Simulation summary

| crystal | system | theory | remark | result |
|---|---|---|---|---|
| bare W(110) | HfCl4 adsorbed on a full inhibitor layer of hexafluoroacetylacetone (enol) (bound by Hhfac → C5HO2F6* + ½ H2; 2.0 per nm²), 1.48 nm² cell | optB88-vdW//r²SCAN+rVV10 | not checked against measurements | non-dissociative adsorption energy (negative if bound) -0.71 eV |
| reaction O2* → 2 O* on Ru(0001) precovered with 2.0 tmm per nm² | 1.02 nm² cell, tmm: trimethylenemethane | RPBE//rev-vdW-DF2 | not checked against measurements; an adsorbed state may be short-lived; it may split as it lands | reaction energy with each species adsorbed separately -3.37 eV |
| bare W(110) as against amorphous SiO$_2$ with 4.1 × 10¹⁴ OH/cm² | initial uptake of tricarbonyl(trimethylenemethane)ruthenium after the inhibitor butanal (100 Pa; a layer with a one-molecule gap in each cell wherever it stays), 10 Pa precursor partial pressure | transition-state theory on r²SCAN+rVV10 (no better than guessing on published processes) | this method missed its lab check on sticking probabilities; first steps on ideal surfaces, not a film's selectivity; one patch of a glass that a learned potential made; the limits are for a further step that takes 1 s or no time; the reference surface relaxed to a lower form; the slab has a lower form; this approach missed its lab check on selectivity; uptake on W(110) is rough | lower bound on the orders of magnitude by which uptake is faster on W(110) than on SiO$_2$ at 150 °C 1.8; lower bound on the orders of magnitude by which uptake is faster on W(110) than on SiO$_2$ at 250 °C 1.1; lower bound on the orders of magnitude by which uptake is faster on W(110) than on SiO$_2$ at 350 °C 0.7; upper limit of the common logarithm of the uptake rate on W(110) divided by that on SiO$_2$, 150 °C 4.2; upper limit of the common logarithm of the uptake rate on W(110) divided by that on SiO$_2$, 250 °C 2.6; upper limit of the common logarithm of the uptake rate on W(110) divided by that on SiO$_2$, 350 °C 4.0 |
| the gas-phase ion-pair formation e⁻ + SiEtF3 → SiF3⁻ + C2H5⁺ + e⁻ | - | r²SCAN-D4//ωB97X-D3(BJ) | not checked against measurements | thermochemical onset at 0 K 9.96 eV |